Computed values

Q: What does DFT-r2SCAN give for Sr4In3 in R-3?
A: The imaginary part of the interband dielectric function at 0.5 eV is 81, the imaginary part of the interband dielectric function at 0.75 eV is 66, the imaginary part of the interband dielectric function at 1 eV is 40, the imaginary part of the interband dielectric function at 1.25 eV is 25, the imaginary part of the interband dielectric function at 1.5 eV is 17 and the imaginary part of the interband dielectric function at 2 eV is 11.